Calculations on a C atom (bonded to 3 H and O; one of 4 alike) of intact adsorbed Ti(OMe)4 on (0001)-oriented α-Al₂O₃ with its surface hydroxylated to 15.3 bridging OH per nm² (coverage 0.73 per nm²) with HSE06 ΔSCF on r2SCAN+rVV10 geometries (remark: not checked against measurements) yield a core-level C 1s binding-energy shift (relative to C bonded to 3 H and O in gaseous Ti(OMe)4) of -0.92 eV. Calculations on a C atom (in C2H3O2; bonded to 3 H and C) of reacted acetic acid (split into C2H3O2 (on Zn) and H (on F)) on fluorinated wurtzite ZnO(0001), with 5.6 bridging F per nm² (coverage 0.92 per nm²) with HSE06 ΔSCF on r2SCAN+rVV10 geometries (remark: not checked against measurements; the slab has an unscreened polarization field; other products may be lower) yield a C 1s core-electron binding energy shift (ΔCEBE) relative to C bound to 3 H and C in an isolated AcOH molecule of -0.96 eV. Calculations on a C atom (in C13H17HfO; bonded to H, 2 C and Hf; one of 8 alike) of reacted Hf(MeCp)2Me(OMe) (split into C13H17HfO (on Mo and O) and CH3 (on Mo)) on Mo(110) with half a monolayer of O adsorbed at three-fold hollows in a (2×1) pattern (coverage 0.55 per nm²) with RPBE ΔSCF on r2SCAN+rVV10 geometries (remark: not checked against measurements; other products may be lower) yield a core-level C 1s binding-energy shift (relative to C bonded to H, 2 C and Hf in gaseous Hf(MeCp)2Me(OMe), a mean over 8 such atoms, after adding the adsorbate-free surface's work function) of -0.26 eV. Calculations on a C atom (bonded to H, 2 C and Ru; one of 5 alike) of intact adsorbed RuCpEt(CO)2 on hydroxylated (1̄11) surface of monoclinic HfO₂ with 2.3 terminal and 2.3 bridging OH groups per nm² (coverage 0.76 per nm²) with r2SCAN ΔSCF on r2SCAN+rVV10 geometries (remark: not checked against measurements) yield a core-level C 1s binding-energy shift (relative to C bonded to H, 2 C and Ru in gaseous RuCpEt(CO)2) of -0.28 eV, an initial-state part of the C 1s shift (relative to C bonded to H, 2 C and Ru in gaseous RuCpEt(CO)2) of 0.59 eV and a final-state (screening) part of the C 1s shift (relative to C bonded to H, 2 C and Ru in gaseous RuCpEt(CO)2) of -0.87 eV. Calculations on a C atom (bonded to 3 H and C; one of 3 alike) of intact adsorbed tBuOH on Ir(111)-(2×2) with 0.25 ML of O in fcc sites (coverage 0.98 per nm²) with PBEsol ΔSCF on r2SCAN+rVV10 geometries (remark: not checked against measurements; the hole is probably overscreened in this small cell) yield a core-level C 1s binding-energy shift (relative to C bonded to 3 H and C in gaseous tBuOH, after adding the adsorbate-free surface's work function) of -0.38 eV. Calculations on a C atom (in C2H6In; bonded to 3 H and In; one of 2 alike) of reacted InMe3 (split into C2H6In (on Ge) and CH3 (on Ge)) on hydrogen-passivated Ge(100)-2×1 surface with a single H on every dimer atom (coverage 0.78 per nm²) with HSE06 ΔSCF on r2SCAN+rVV10 geometries (remark: not checked against measurements; other products may be lower) yield a C 1s XPS chemical shift vs. gas-phase In(CH3)3 (C bonded to 3 H and In) of -0.94 eV. With HSE06 ΔSCF on r2SCAN+rVV10 geometries, we obtain for a C atom (in C6H16N2Zr; bonded to 3 H and C; one of 2 alike) of the adsorbed product of the step O-H* + O-Zr(NEtMe)3* → (O)2Zr(NEtMe)2* + HNEtMe (earlier: Zr(NEtMe)4 binds at O-H and loses NEtMe as HNEtMe) on a-SiO₂ functionalized with OH at 4.1 groups/nm² (coverage 0.69 per nm²) (remark: not checked against measurements; one small patch, and a learned potential made the glass; the surface is metastable, as it has a lower form; the product may have lower forms) a core-level C 1s binding-energy shift relative to C bonded to 3 H and C in gaseous Zr(NEtMe)4 of -0.04 eV. With r2SCAN ΔSCF on r2SCAN+rVV10 geometries, we obtain for a C atom (in C5H7O2; bonded to 3 H and C; one of 2 alike) of the adsorbed product of the step Cu(acac)2 → Cu(acac)* + acac* on clean Rh(111) surface (coverage 1.01 per nm²) (remark: not checked against measurements; the product may have lower forms) a XPS chemical shift of C 1s vs. C bonded to 4 H in CH₄(g) (adsorbate-free surface work function added) of -1.66 eV, a carbon 1s chemical shift (initial-state part, relative to carbon bonded to 4 H in CH₄ vapour, after adding the work function of the surface without adsorbates) of 1.43 eV and a final-state (FS) term of the C 1s CLS (ref. C bound to 4 H in CH₄ gas, adsorbate-free surface WF added) of -3.09 eV. With RPBE ΔSCF on r2SCAN+rVV10 geometries, we obtain for a C atom (bonded to 3 H and O; one of 3 alike) of intact adsorbed Si(nPr)(OMe)3 on Ru(0001)-p(2×2)-O (θ = 1/4, hcp sites) (coverage 0.57 per nm²) (remark: not checked against measurements) a core-level C 1s binding-energy shift (relative to C bonded to 3 H and O in gaseous Si(nPr)(OMe)3, a mean over 3 such atoms, after adding the adsorbate-free surface's work function) of -0.81 eV. Calculations on a C atom (bonded to 2 H and C, and to Cu of the surface; one of 2 alike) of intact adsorbed C2H4 on clean Cu(100) surface (coverage 0.99 per nm²) with r2SCAN ΔSCF on r2SCAN+rVV10 geometries (remark: not checked against measurements) yield a work-function-corrected C 1s BE shift (adsorbate-free surface Φ added) relative to C bonded to 2 H and C in gas-phase C₂H₄ of -2.17 eV, a C 1s core-level shift in the initial-state approximation (referenced to C bonded to 2 H and C in gas-phase C₂H₄, with the pre-adsorption work function added) of 1.55 eV and a C 1s binding-energy shift due to final-state screening (relative to C with bonds to 2 H and C in C₂H₄ vapour, after adding the adsorbate-free surface's work function) of -3.72 eV. Calculations on a C atom (in C6H18N3Zr; bonded to 3 H and N; one of 6 alike) of the adsorbed product of the step O-H* + Zr(NMe2)4 → O-Zr(NMe2)3* + HNMe2 on monoclinic ZrO₂(001) hydroxylated to 7.5 bridged OH groups/nm² (coverage 0.93 per nm²) with HSE06 ΔSCF on r2SCAN+rVV10 geometries (remark: not checked against measurements; the product may have lower forms) yield a C 1s XPS binding-energy shift referenced to the 8-atom mean for C bonded to 3 H and N in gaseous Zr[N(CH3)2]4 of -0.44 eV. Calculations on a C atom (in C2H6Ga; bonded to 3 H and Ga; one of 2 alike) of the adsorbed product of the step N-H* + GaMe3 → N-GaMe2* + CH4 on fully NH-covered TiN(111), with NH on the N sites that continue the bulk lattice (coverage 1.08 per nm²) with PBEsol ΔSCF on r2SCAN+rVV10 geometries (remark: not checked against measurements; an idealized termination; the product may have lower forms; the hole is probably overscreened in this small cell) yield a work-function-corrected C 1s BE shift (adsorbate-free surface Φ added) relative to C coordinated to 3 H and one Ga in trimethylgallium (TMG) vapor of -2.66 eV.